## trigonal Ta$_5$VHf$_4$Si$_6$ [#143]
PET-OMAD-S (machine-learned potential) results
bulk modulus: 171 GPa